r2SCAN meta-GGA run on MgHg2Te3 (Cc, no. 9) finished: bulk modulus B = 39 GPa
r2SCAN meta-GGA run on ScNi4Ge2 (P42/mnm, no. 136) finished: bulk modulus B = 166 GPa
r2SCAN meta-GGA run on Sc3TaN4 (R-3m) finished: bulk modulus B = 245 GPa
r2SCAN meta-GGA run on Ba16MnHf7O32 (P4/mmm, no. 123) finished: bulk modulus B = 118 GPa
r2SCAN meta-GGA run on La2IrGa (P21/m) finished: bulk modulus B = 60 GPa
r2SCAN meta-GGA run on spinel ZnCo2O4 finished: bulk modulus B = 230 GPa
DFT (PBEsol) run on Sc7CrB16 (P6/mmm, no. 191) finished: bulk modulus B = 210 GPa
r2SCAN meta-GGA run on Cu7Ag (Pmmm, no. 47) finished: bulk modulus B = 150 GPa
r2SCAN meta-GGA run on Ag8Hg3RhSn4Se16 (Cm, no. 8) finished: bulk modulus B = 49 GPa
r2SCAN+U run on Ca4MnO5 (C2/m) finished: bulk modulus B = 123 GPa
r2SCAN+U+rVV10 run on Li3Ni5O10 (P1, no. 1) finished: bulk modulus B = 115 GPa
r2SCAN+rVV10 run on Ti8O13 (R-3, no. 148) finished: bulk modulus B = 182 GPa
r2SCAN+rVV10 run on CsSb2F7 (C2/c, no. 15) finished: bulk modulus B = 23 GPa
r2SCAN meta-GGA run on BaRu2Ge2 (Fddd, no. 70) finished: bulk modulus B = 104 GPa
r2SCAN meta-GGA run on Ni2PdSe2 (I4/mmm) finished: bulk modulus B = 103 GPa
r2SCAN meta-GGA run on Ba3SiS5 (Pnma, no. 62) finished: bulk modulus B = 43 GPa
r2SCAN meta-GGA run on BaNi12B6 (R-3m, no. 166) finished: bulk modulus B = 173 GPa
r2SCAN+rVV10 run on Sb2OF8 (P2/c, no. 13) finished: bulk modulus B = 19 GPa
r2SCAN+rVV10 run on ScTiP (Pnma, no. 62) finished: bulk modulus B = 129 GPa
r2SCAN meta-GGA run on Na6Si2Se7 (C2/c, no. 15) finished: bulk modulus B = 23 GPa
r2SCAN meta-GGA run on PrCu2Ge2 (I4/mmm, no. 139) finished: bulk modulus B = 106 GPa
r2SCAN+rVV10 run on langasite-type La3Ga5SnO14 finished: bulk modulus B = 142 GPa
r2SCAN meta-GGA run on Ga2Hf5N3 (R-3m, no. 166) finished: bulk modulus B = 186 GPa
r2SCAN+U run on Ca3NiV12O32 (C2/m, no. 12) finished: bulk modulus B = 76 GPa